DFT results

1. tetragonal Ta4Mo in I4/m, no. 87, (100) face, 18.2 Å thin film: DFT (r2SCAN) average nearest-neighbour interatomic distance 2.734 Å, separation of the film's two opposite outermost atomic planes 17.19 Å, shortest nearest-neighbor distance 2.684 Å
2. hexagonal SrAuAg in P-6m2, no. 187, (11-20) face, 4.7 Å thin film: DFT (r2SCAN) average nearest-neighbour interatomic distance 2.903 Å, separation of the film's two opposite outermost atomic planes 2.928 Å, shortest nearest-neighbor distance 2.790 Å
3. hexagonal Hf3Ir3GaGe2 in P-62m, no. 189, (10-10) face, 11.3 Å thin film: DFT (r2SCAN) average nearest-neighbour interatomic distance 2.596 Å, separation of the film's two opposite outermost atomic planes 10.18 Å, shortest nearest-neighbor distance 2.486 Å
4. monoclinic ordered Cd0.8Zn0.2Se0.2Te0.8 in Cm, no. 8, (010) face, 8.9 Å thin film: hybrid DFT (HSE06) average nearest-neighbour interatomic distance 2.661 Å, separation of the film's two opposite outermost atomic planes 7.433 Å, shortest nearest-neighbor distance 2.407 Å